First-principles data

orthorhombic Sn8HgAu (C222) was studied in PET-MAD-S 1.6 (machine-learned potential), where its bulk elastic modulus equals 52 GPa.

rhombohedral AgNi3Nb2 (R-3m) was studied in PET-OMat-S (machine-learned potential), where its bulk elastic modulus equals 178 GPa.